Computed values

crystal, symmetry, method, result
Hf₆O, "P3̄1m, no. 162", PBEsol, atomic volume 18.9 A^3/atom
In₈PAs₆Sb, "R3m, no. 160", PET-OMat-S (machine-learned potential), K0 47 GPa